First-principles data

Formula	Symmetry	Method	Remark	Mixing enthalpy with respect to F4̄3m ScPtPdIn and F4̄3m ZrPtPdIn [meV per atom]
ZrSc₂Pt₃Pd₃In₃	Imm2, No. 44	HSE	doubtful: the cell and its end members may not have kept one structure	0.389